First-principles data

compound  theory  remark  BDE at 298 K [kJ mol⁻¹]
gas-phase reaction Rh(allyl)(CO)2 → Rh(allyl)(CO) + CO  ωB97M(2)//PBE0-D3(BJ)  not checked against measurements  194.1